Simulation summary

r²SCAN+rVV10 run on As2Se3 [#12], point defect Ru_As, on the 4i site with 6 Se neighbours at a mean 2.68 Å finished: nearest-neighbour Ru–Se distance, charge state -3 = 2.43 Å, displacement of Ru from the lattice site in charge state -3 = 0.26 Å
transition-state theory on r²SCAN+rVV10 run on amorphous Si3N4 with 4.3 NH2 and 4.3 NH per 100 Å² of surface, reaction MeSH → SMe* + H* (by S-H scission, opening one of the surface's Si-N bonds; MeSH = methanethiol), 1.16 nm² cell, gas at 10 Pa (remark: this method missed its lab check on sticking probabilities; its edge-sharing tetrahedra may be unusually reactive; one patch of a glass that a learned potential made; the product can fall back, so it assumes a further step that takes 1 s; the slab has a lower form; with estimated vibrations) finished: log10 of the net rate per site in s⁻¹ at 150 °C, ignoring competing reactions = -6.3, log10 of the net rate per site in s⁻¹ at 250 °C, ignoring competing reactions = -7.4, log10 of the net rate per site in s⁻¹ at 350 °C, ignoring competing reactions = -8.2, log10 of the net rate per site in s⁻¹ at 450 °C, ignoring competing reactions = -8.7
optB86b-vdW on r²SCAN geometries run on RuAl [#221], Mg diffusing by the vacancy mechanism, on Ru's site, paired with a vacancy of Ru (remark: not checked against measurements) finished: solute–vacancy binding enthalpy at 0 K (positive when the pair is bound) = 0.21 eV
transition-state theory on rev-vdW-DF2//r²SCAN+rVV10 run on disordered RuO2 layer on Ru(0001), with 3.8 OH per nm² (a model of ruthenium's native oxide), reaction MoCl5 → MoCl4* + Cl* at a full inhibitor layer of (dimethylamino)trimethylsilane (bound by SiMe3(NMe2) + H* → SiC3H9* + C2H7N; 2.5 per nm²), 1.57 nm² cell, gas at 10 Pa (remark: not checked against measurements; its electronic state is in doubt; one patch of a glass that a learned potential made; the top may be a constrained point on the way into the layer; with estimated vibrations) finished: Arrhenius activation energy at 400 °C, relative to the adsorbed state = 1.11 eV, log10 of the rate constant from the adsorbed state in s⁻¹ at 400 °C = 2.7, common logarithm of the rate coefficient for the reverse process (per second) at 400 °C = 7.6, log10 of forward reaction events per site per second at 400 °C, disregarding the reverse reaction = -6.6
GGA-PBEsol run on interfacial O in the Rh(111)/N-TiN(111) coincidence interface (N-terminated TiN), one solute atom per 1.00 nm², matched at 16:13 surface cells, rotated by 13.9°, TiN strained by -0.4% and -0.4% (remark: the same calculation in r2SCAN missed its lab check; an idealized interface, with no sites tried inside the TiN) finished: ΔW_sep per solute atom (Rice-Wang), solute on the Rh fracture surface, negative for embrittlement = -2.31 eV
r²SCAN + T-matrix and Boltzmann transport run on 4H-SiC [#186], point defect Ge_C, 4H polytype, hexagonal (h) C site, charge +1, 1 unpaired electron, no free-carrier scattering, 1e20 defects/cm³, averaged over directions (remark: this method missed its lab check on dopants that give free carriers; the defect's scattering is probably a little low; leaves out scattering by the defect's spin or reorientation; rough, as its electronic state depends on the k-points) finished: lattice thermal conductivity κ_L at 300 K for a boundary mean free path of 20 nm = 22.5 W/mK, lattice thermal conductivity κ_L at 300 K for a boundary mean free path of 100 nm = 43.2 W/mK, lattice thermal conductivity κ_L at 300 K for a boundary mean free path of 1000 nm = 70.1 W/mK
LAK on r²SCAN geometries run on amorphous indium-zinc oxide (2:1 In:Zn), O atom (bonded to 4 In; 2.90 Å from the defect) at an O vacancy (charge +2; the missing O was bonded to 4 In; nearest metals In at 2.0 Å, In at 2.1 Å, In at 2.3 Å, In at 2.6 Å and In at 3.4 Å) (remark: such values missed their lab check; a learned potential made the glass) finished: oxygen-17 quadrupolar coupling C_Q = 1.72 MHz
DD-PBE0 run on interstitial H in amorphous In-Ga-Zn oxide (In:Ga:Zn = 4:1:1), 174-atom sample no. 2 (remark: a learned potential made the glass; not checked against measurements) finished: position of the (+1/-1) defect level below the bottom of the conduction band (energetically most favourable site for each charge, hydride centres only at -1) = -0.70 eV, depth of the thermodynamic transition level ε(+1/-1) below the CBM, using the most stable site for each charge = -0.47 eV
r²SCAN+rVV10 run on monoclinic ZrO2 (P21/c) alloyed with Si and Ce at 6.25% and 6.25% of the metal sites, respectively, stress-free, one quasi-random Zr28Si2Ce2O64 cell (remark: the monoclinic phase is strongly distorted) finished: calculated density = 5.747 g/cm^3, effective polar phonon frequency = 341 cm^-1
r²SCAN+rVV10 run on organosilicate glass (SiCOH) with one methyl group to each Si (modelled as Si22C22O33H66), one HCl molecule, at one cell's bottleneck, centred 1.94 Å from the nearest atom of the undisturbed glass, closest contact H to O 1.60 Å, at the transition state (remark: the glass is a bond-switching model; a lower path may be missing) finished: net Bader charge on the molecule = -0.04 e, separation of the bonded atoms in the molecule = 1.317 Å, largest single-atom displacement of the glass network = 1.42 Å, energy cost of deforming the glass = 0.45 eV
HISS run on an O vacancy in amorphous In-Ga oxide (In:Ga = 2:1), 180-atom sample no. 4 (remark: a learned potential made the glass; not checked against measurements; the highest saddle's energy is only estimated) finished: long-range diffusion barrier relative to the most stable site, q = +2 = 1.77 eV
HSE06 (partly with r²SCAN force constants) + T-matrix and Boltzmann transport run on diamond-cubic Ge [Fd-3m], Mg on Ge's site, charge -2, no free-carrier scattering, 1e20 defects/cm³ (remark: the same calculation in r2SCAN missed its lab check on dopants that give free carriers) finished: LTC at 300 K with the defect modelled solely by its mass difference ΔM = 59.3 W/mK, phonon thermal conductivity at 300 K with defect-induced force-constant changes but no mass difference = 38.2 W/mK